Simulation summary

* bixbyite Y$_{2}$O$_{3}$, defect pair of a substitutional F impurity at the O site and a substitutional F impurity at the O site (FO–FO), net charge 0 e: r²SCAN Bader charge of Y (one atom 1.7 Å from the defect's centre) 2.00 e, Bader charge of Y (one atom 2.6 Å from the defect's centre) 2.12 e, Bader charge of O (mean over 2 atoms 2.7 Å from the defect's centre) -1.47 e, Bader charge of Y (one atom 2.8 Å from the defect's centre) 2.23 e, Bader charge of O (one atom 2.9 Å from the defect's centre) -1.46 e, Bader charge of Y (one atom 3.2 Å from the defect's centre) 2.04 e